Q: What does r²SCAN ΔSCF give for an O atom (neighbours Ga at 1.81 Å (which has 4 O), Zn at 1.89 Å (4 O), Zn at 1.93 Å (4 O)) in a-InGaZnO4 (low density, 4.75 g/cc) (pristine structure from quench run 8) (remark: not checked against measurements; a learned potential made the glass)?
A: The oxygen 1s core-level binding energy minus its mean value in the film without defects is -0.44 eV.